Computed values

Sn at the Σ3 (111)[1-10] symmetric tilt grain boundary in bcc Mo, one solute atom per 0.69 nm² by RPBE (remark: only its sign in r2SCAN was checked against measurements) -> free-surface minus interface segregation energy per solute atom (Rice-Wang, negative = embrittling), with the solute at its as-cleaved surface site -1.35 eV